Computed values

compound & symmetry & theory & shear modulus μ [GPa] & modulus of elasticity in tension [GPa] \\
\hline
triclinic Zr$_{7}$AuSr$_{16}$O$_{32}$ & P$\bar{1}$ & PBEsol & 51 & 134 \\